First-principles data

Crystal	Theory	Remark	ΔE_hop, easy direction [eV]	Activation energy for adatom exchange with a surface atom [eV]
lone Ge ad-atom on Ir(100)	RPBE	the same calculation in r2SCAN+rVV10 missed its lab check on barriers	0.782	1.340